DFT results

Task: estimate the LDA on r2SCAN+rVV10 geometries result for a freestanding (001)-oriented HfO2 thin film 6 cation layers thick, cut from the ferroelectric orthorhombic Pca2_1 phase (polar axis ∥ c, per 1×2 cell (52 Å²): 2 adsorbed OH⁻ (+P face), 2 adsorbed H⁺ (−P face), 1 Ce_Hf (outermost cation layer, +P face)) (remark: not checked against measurements).
Answer: solution energy (taking up fluorite CeO2 and giving off monoclinic HfO2) -0.271 eV per Ce